First-principles data

Q: What does r²SCAN give for Cs2HfCl6 (P63mc)?
A: The magnetic moment is 0.00 μB per atom.